Computed values

(100)-oriented Mg5Sb surface (space group Cmmm), 8.9 Å film / HSE (remark: doubtful: the k-mesh, or the interpolation on it, may be too coarse) / density of states N(E) averaged over approximately EF ± 0.2 eV 0.359 states/eV per atom
high-pressure clinoenstatite (MgSiO3) (space group C2/c), Cr substituting for Si, 1 in 8 / GGA-PBEsol / substitutional energy 3.6 eV